Calculations on TiCp2 adsorbed on N/Ti-terminated TiN(100) with rev-vdW-DF2 yield a shortest Ti–N bond length between adsorbate and surface of 2.10 Å, a shortest titanium-titanium bond from adsorbate to surface of 3.19 Å, a shortest C–Ti bond length between adsorbate and surface of 2.42 Å, a shortest H–Ti bond length between adsorbate and surface of 2.05 Å, a maximum Ti–C bond distance in the adsorbate of 2.58 Å and a longest C–C bond in the adsorbed species of 1.44 Å.